DFT results

1. ordered WReS2.5Te1.5 (P3m1, No. 156), under biaxial strain of +2% in the (0001) plane, other dimensions fixed: revTPSS DOS near EF (about ±0.4 eV) 0.407 states/eV per atom
2. Br4 C4 S3 (P-1, No. 2): r2SCAN+D3(BJ) (remark: without LO-TO splitting) ω_max(Γ) 1410 cm⁻¹
3. Ta2NbW5 (Amm2): PET-OMAD-S (machine-learned potential) bulk modulus K 245 GPa
4. scheelite-type lutetium vanadate, (110) plane strained biaxially by -3.6%: r²SCAN (remark: doubtful) average electron effective mass 1.71 m₀
5. CuSiP2 (I-42d), -1.2% uniaxial strain along [100]: SG4 average volume per atom 17.4 Å^3/atom
6. C6H12AgN2O8 (P-1, No. 2), (001) plane strained biaxially by +2.4%: rVV10 DOS near EF (about ±0.4 eV) 0.097 states/eV per atom, E_strain 0.965 meV per atom, half-trace of the in-plane stress tensor (compression negative) 0.700 GPa
7. ordered Hg0.25Cd0.75S0.5Se0.5 (R3m, No. 160): r²SCAN harmonic mean of the directional hole effective masses 0.184 m₀
8. Hf1 Ni4 S4 (I-42m, No. 121), (110) plane strained biaxially by -0.5%: PET-MAD-S 1.6 (machine-learned potential) average volume per atom 16.3 Å^3/atom